Calculations on a (010)-oriented surface of rhombohedral ordered CdSe₀.₂Te₀.₈ (space group R3m) (9.1 Å thick layer) with r2SCAN yield an ionization potential of 5.59 eV. With PBE, we obtain for a (112̄0)-oriented surface of trigonal YScInN₃ (space group P3m1) (8.4 Å thick layer) an ionization potential of 3.59 eV. Calculations on a (110)-oriented surface of cubic AlN (space group F4̄3m) (6.2 Å thick layer) with PBEsol+D3(BJ) yield an ionization potential of 5.81 eV. Measurements on AlN (P63mc) find an ionisation energy of 9.5 eV (air-exposed epitaxial film, unchanged after sputter and anneal, synchrotron ARUPS). With WC, we obtain for a (112̄0)-oriented surface of rhombohedral ordered Sc₀.₅Al₀.₅N (space group R3̄m) (4.5 Å thick layer) an ionization potential of 3.44 eV. With rSCAN, we obtain for a (010)-oriented slab of ordered Hf₀.₅Zr₀.₅O₂ (around 10 Å in thickness, indices relative to the ordered structure's axes, outermost O exchanged for Se) an ionization potential of 6.83 eV. With PBE, we obtain for a (112̄0)-oriented surface of trigonal InGaPAs (space group P3m1) (4.1 Å thick layer) an ionization potential of 5.56 eV. Calculations on a (110)-oriented surface of zinc-blende MgO (6.5 Å thick layer) with PBEsol yield an ionization potential of 5.62 eV. Experiment gives MgO (Fm-3m) an ionisation energy of 6.7 eV (MIES). Calculations on a two-dimensional crystal of HfSSe with HSE06 yield an ionization potential of 6.37 eV. Calculations on a (112̄0)-oriented surface of trigonal InGaAlAs₃ (space group P3m1) (6.2 Å thick layer) with PBE+D3(BJ) yield an ionization potential of 5.13 eV. Calculations on a (112̄0)-oriented surface of 3R-LaCuO₂ (3.9 Å thick layer) with HSE06 yield an ionization potential of 5.12 eV. Calculations on the (010) surface of AuGaO3 (space group Cc) (6.3 Å film) with PBE+D3(BJ) yield an ionization potential of 6.55 eV. With PBE, we obtain for a (110)-oriented surface of ZB InP (12.5 Å thick layer) an ionization potential of 5.21 eV. In the lab, the (110) surface of InP (F-43m) shows an ionisation energy of 5.69 eV (zincblende, (110) face, 300 K, photoemission). With SCAN, we obtain for a (010)-oriented surface of monoclinic CdV₂O₆ (space group C2/m) (5.4 Å thick layer) an ionization potential of 7.90 eV. With r2SCAN, we obtain for a (101̄0)-oriented surface of wurtzite InN (space group P6₃mc) (9.2 Å thick layer) an ionization potential of 5.22 eV. Calculations on a (001)-oriented surface of beta-NbNO (5.1 Å thick layer) with PBE yield an ionization potential of 6.76 eV. Calculations on a two-dimensional crystal of GeSe with PBE yield an ionization potential of 4.58 eV.